PBEsol on r2SCAN+rVV10 geometries run on rock-salt MgO with 1 B for Mg and 1 Li for Mg in 16 formula units, lowest arrangement found, stress-free, space group Cm, pseudocubic axes a ≤ b ≤ c (remark: not checked against measurements) finished: mean Born effective charge of Li along a = 1.00 e, mean Born effective charge of Li along b = 1.00 e, mean Born effective charge of Li along c = 1.06 e, mean Born effective charge of O along a = -1.93 e, mean Born effective charge of O along b = -1.93 e, mean Born effective charge of O along c = -1.93 e